MgNiH4 in Cmcm, #63
functional: r2SCAN meta-GGA
net magnetization: 0.00 μ_B/atom

TiTaP in P-62m
functional: DFT (PBE)
volumetric mass density: 9.32 g/cm3
energy above the lowest-energy combination of other phases: 121 meV per atom
atomization energy per atom: 6.45 eV/atom
Fermi-level density of states: 1.05 per eV per atom